DFT results

Ta2RuNiSi2 in R3m, neutral silicon-on-nickel antisite defect, supercell of 24 atoms
functional: PBEsol
remark: doubtful
total magnetic moment per cell: 0.260 Bohr magnetons
largest local magnetic moment (spin contribution): 0.025 Bohr magnetons

ordered Ta0.25Nb0.75Mo in Pmmm, lead replacing molybdenum (next to 4 Nb and 4 Ta), 1 in every 16 substituted
functional: OFR2
electronic DOS in a window of about ±0.4 eV centered on the Fermi energy: 0.703 states/eV per atom

Ti2W in P21/m
functional: r2SCAN
cell volume per atom: 16.5 Å^3/atom

K2In2AsP in P-1
functional: r2SCAN
remark: doubtful
average electron effective mass: 0.22 m_e

PtCu in I41/amd
functional: PET-OMat-S (machine-learned potential)
cell volume per atom: 13.9 Å^3/atom

NaSrLaBr6 in P3, neutral Sr interstitial, 27-atom cell
functional: HSE06
calculated width of the largest electronic gap close to EF: 4.189 eV
calculated energy of the lowest unoccupied state relative to the highest occupied state: 0.844 eV
total magnetic moment per cell: 0.000 Bohr magnetons
largest local magnetic moment (spin contribution): 0.004 Bohr magnetons

Nb4NiInC2 in P-6m2, neutral oxygen interstitial, 32-atom cell, chemical potentials of the pure elements
functional: r2SCAN+rVV10
defect formation energy: -1.50 eV

IrRhCoAl3(110) slab in P4mm, 4.2 Å thick
functional: PBEsol
total magnetic moment per atom: 0.13 μB/atom